Computed values

formula & space group & case & functional & remark & result \\
\hline
LaInAl & Pnma & - & vdW-DF-cx & - & mean density of states in a window of roughly ±0.4 eV centred on E$_F$ 0.691 states/eV per atom \\
Sr$_3$Ca$_2$Sb$_3$ & P6$_3$/mcm & point defect Sc$_{\mathrm{Ca}}$, on 1 of 8 sublattice sites & r²SCAN & - & mean density of states in a window of roughly ±0.4 eV centred on E$_F$ 0.408 states/eV per atom \\
IrPS3Se & C2/m & sheet, 1 layer & DFT-LDA & doubtful: it includes the strain energy of another functional's geometry & formation energy from the elements -0.3 eV atom⁻¹ \\
Ba$_2$In$_2$Bi$_2$P (010) & C2/m & 10.8 Å thick layer & r2SCAN+D3(BJ) & doubtful: it includes the strain energy of another functional's geometry & surface formation energy 0.7 J m-2 \\
RhPtPd$_2$Ga$_2$ & - & thin (110)-oriented layer, about 7 Å thick, orientation given in the ordered crystal's axes, with tin in place of the outermost gallium & GGA-PBEsol & - & work function Φ 4.6 eV \\
BaCuCrTe$_3$ (010) & P2$_1$/m & 10.5 Å thick layer & HSE & - & magnetization M 0.5 Bohr magnetons per atom \\
MgLaYAl & F-43m & - & HSE & - & mean density of states in a window of roughly ±0.2 eV centred on E$_F$ 0.452 states/eV per atom; average Fermi velocity 4.263 10⁵ m/s \\
La$_2$Ir$_5$B$_4$ & Fmmm & point defect Ru$_{\mathrm{Ir}}$ (site 2 of 3), on 1 of 15 sublattice sites & r²SCAN & - & lattice parameter along the a axis 5.564 Å; b 10.05 Å; unit-cell parameter c 11.38 Å; ⟨d⟩ from the doped site to its 4 NNs 2.188 Å; change in cell volume per atom -0.065 % \\
InGaS$_2$ & C2/c & - & r2SCAN-L & - & volume per atom 25 A^3/atom \\
Li$_2$ZnHfS$_4$ & P$\bar{4}$2m & - & r²SCAN & - & elastic tensor component C$_{44}$ 20.02 GPa; maximum phonon frequency at Γ (simulation cell) 378.1 cm-1; VRH Poisson's ratio 0.332; polycrystalline longitudinal elastic wave velocity v$_l$ 4.232 km s⁻¹; polycrystalline shear wave velocity 2.125 km s⁻¹; elastic-constant Debye temperature T$_D$ 255.2 K \\
SrCoZnP & P4/nmm & - & r²SCAN & - & magnetization M 0.1 Bohr magnetons per atom \\
MgPt$_3$ & Cmmm & point defect Mg$_{\mathrm{Pt}}^{0}$ (next to 2 Mg and 10 Pt), 32-atom host supercell & GGA-PBEsol & - & mean density of states in a window of roughly ±0.4 eV centred on E$_F$ 0.613 states/eV per atom \\